crystal	space group	theory	ΔHf [eV/atom]
Ge4Pb3Si4Sn	P1, #1	vdW-DF-C09	0.22
BaCaO6Ta2	Fm-3m, #225	PBEsol	-2.89